Simulation summary

[RPBE on rescaled r2SCAN geometries] Re (P6_3/mmc, no. 194), isolated [2-1-10] nanowire with a diameter of 0.64 nm, made, periodic cell containing 6 atoms: electronic density of states at the Fermi energy, N(EF) = 1.27 states/(eV atom)
[RPBE on rescaled r2SCAN geometries] ZrSi2 (Cmcm, no. 63), freestanding 0.48-nm-thick (110)-oriented thin film, 8-layer slab, Si-terminated on both sides, outermost Si–Si interlayer spacing 0.37 Å before relaxation (remark: partly reconstructed from the ideal cut): electronic density of states at the Fermi energy, N(EF) = 0.315 states/(eV atom)
[r2SCAN on PBEsol geometries] Rh (Fm-3m), randomly placed Ge atoms on Rh sites, 12.0 per 100 lattice sites: electronic density of states at the Fermi energy, N(EF) = 1.1 states/(eV atom)
[r2SCAN on PBEsol geometries] W (Im-3m), randomly placed Ge atoms on W sites, 6.0 per 100 lattice sites: electronic density of states at the Fermi energy, N(EF) = 0.38 states/(eV atom)
[RPBE on rescaled r2SCAN geometries] Cu (Fm-3m, no. 225), freestanding 1.14-nm-thick (110)-oriented thin film, 9 layers of atoms, upper face decorated with ordered hydrogen adatoms at an areal density of 5.5 nm⁻²: electronic density of states D(EF) per atom of the conducting material = 0.370 states/(eV atom)
[PBEsol on rescaled r2SCAN geometries] Ru (P6_3/mmc, no. 194), freestanding 0.68-nm-thick (11-20)-oriented thin film, 5 layers of atoms, upper face decorated with ordered nitrogen adatoms at an areal density of 5 nm⁻² (remark: functionals differ widely on its moments): electronic density of states D(EF) per atom of the conducting material = 1.25 states/(eV atom)
[PBEsol + non-self-consistent spin-orbit coupling on rescaled r2SCAN geometries] Al3Ir (P63/mmc), free-standing 0.46 nm thick (10-10) film, 4 atomic layers, both faces Al-terminated (remark: partly reconstructed from the ideal cut): electronic density of states at the Fermi energy, N(EF) = 0.411 states/(eV atom)
[r2SCAN on PBEsol geometries] Al3Sc (Pm-3m, no. 221), indium atoms randomly occupying aluminum lattice sites, 5.8 defects per 100 lattice sites, i.e. 8% of the Al sublattice: electronic density of states at the Fermi energy, N(EF) = 0.31 states/(eV atom)
[PBEsol on rescaled r2SCAN geometries] VSi2 (P6_222, no. 180), freestanding 1.07-nm-thick (10-11)-oriented thin film, 23-layer slab, Si-terminated on both sides, outermost Si–Si interlayer spacing 0.60 Å before relaxation (remark: functionals differ widely on its moments): electronic density of states at the Fermi energy, N(EF) = 0.692 states/(eV atom)
[RPBE on rescaled r2SCAN geometries] TiSi2 (Fddd, no. 70), freestanding 0.62-nm-thick (010)-oriented thin film, a < b < c, 9 atomic layers thick, both surfaces Si-terminated and cut 0.72 Å above the next Ti layer, ordered N adlayer of 4.9 atoms/nm² on the top surface (remark: partly reconstructed from the ideal cut): electronic density of states D(EF) per atom of the conducting material = 0.550 states/(eV atom)
[DFT (r2SCAN)] NbAs (I41md), free-standing 1.13 nm thick (112) film, 10 atomic layers, unlike faces with the top one Nb-terminated, with 3.2 Cl atoms/nm² adsorbed in an ordered layer on the top face (remark: magnetic here, unlike the bulk, perhaps spuriously; functionals differ widely on its moments): electronic density of states D(EF) per atom of the conducting material = 0.138 states/(eV atom)
[DFT (PBEsol)] Al (Fm-3m), randomly placed F atoms on Al sites, 2.9 per 100 lattice sites (remark: many defects may have changed form on relaxing): electronic density of states at the Fermi energy, N(EF) = 0.40 states/(eV atom)
[LDA on PBEsol geometries] Ir (Fm-3m), randomly placed Nb atoms on Ir sites, 12.0 per 100 lattice sites: electronic density of states at the Fermi energy, N(EF) = 0.82 states/(eV atom)
[LDA on PBEsol geometries] Mo (Im-3m), randomly placed Ge atoms on Mo sites, 3.0 per 100 lattice sites: electronic density of states at the Fermi energy, N(EF) = 0.57 states/(eV atom)
[RPBE on rescaled r2SCAN geometries] Ag (Fm-3m, no. 225), freestanding 0.71-nm-thick (111)-oriented thin film, 3 layers of atoms, upper face decorated with ordered hydrogen adatoms at an areal density of 6.9 nm⁻²: electronic density of states D(EF) per atom of the conducting material = 0.247 states/(eV atom)
[r2SCAN on PBEsol geometries] CuAl (C2/m, no. 12), chlorine atoms randomly occupying copper lattice sites, 6.0 defects per 100 lattice sites, i.e. 12% of the Cu sublattice (remark: the lattice partly rebuilt itself on relaxing): electronic density of states at the Fermi energy, N(EF) = 0.23 states/(eV atom)
[PBEsol + non-self-consistent spin-orbit coupling on rescaled r2SCAN geometries] TaSi2 (P6222), free-standing 0.83 nm diameter [2-1-10] nanowire, 18 atoms per repeat, as Ta6Si12 (remark: partly reconstructed from the ideal cut): electronic density of states at the Fermi energy, N(EF) = 0.292 states/(eV atom)
[DFT (PBEsol)] CoSi2 (Fm-3m, no. 225), nickel atoms randomly occupying cobalt lattice sites, 5.8 defects per 100 lattice sites, i.e. 17% of the Co sublattice: electronic density of states at the Fermi energy, N(EF) = 0.28 states/(eV atom)
[PBEsol + non-self-consistent spin-orbit coupling on rescaled r2SCAN geometries] AuAl2 (Fm-3m), free-standing 0.59 nm diameter [100] nanowire, 9 atoms per repeat, as Al6Au3 (remark: partly reconstructed from the ideal cut; run without spin, though it may be magnetic): electronic density of states at the Fermi energy, N(EF) = 0.941 states/(eV atom)
[r2SCAN on PBEsol geometries] PtAl (P2_13, no. 198), anti-site disordering, LRO parameter 0.00, ordered = 1, random = 0 (remark: the lattice partly rebuilt itself on relaxing; a cell changed shape, which a film might not allow; not fully relaxed): electronic density of states at the Fermi energy, N(EF) = 0.30 states/(eV atom), ΔE per atom with respect to the ideal crystal = 0.272 eV per atom
[r2SCAN on PBEsol geometries] CuAl2 (I4/mcm, no. 140), magnesium atoms randomly occupying aluminum lattice sites, 2.9 defects per 100 lattice sites, i.e. 4% of the Al sublattice: electronic density of states at the Fermi energy, N(EF) = 0.32 states/(eV atom)
[LDA on PBEsol geometries] NiSi2 (Fm-3m), randomly placed Cu atoms on Si sites, 2.9 per 100 lattice sites, or 4% of the Si sites: electronic density of states at the Fermi energy, N(EF) = 0.28 states/(eV atom)
[r2SCAN on PBEsol geometries] CoAl (Pm-3m), antisite disorder, long-range order parameter 0.00, where 1 is ordered and 0 random, begun with parallel moments (remark: the lattice partly rebuilt itself on relaxing; a cell changed shape, which a film might not allow; this functional tends to overestimate metals' moments): electronic density of states at the Fermi energy, N(EF) = 0.55 states/(eV atom), ΔE per atom with respect to the ideal crystal = 0.369 eV per atom
[LDA on PBEsol geometries] Ta (Im-3m, no. 229), tin atoms randomly occupying tantalum lattice sites, 3.0 for every 100 atomic sites of the perfect crystal: electronic density of states at the Fermi energy, N(EF) = 1.2 states/(eV atom)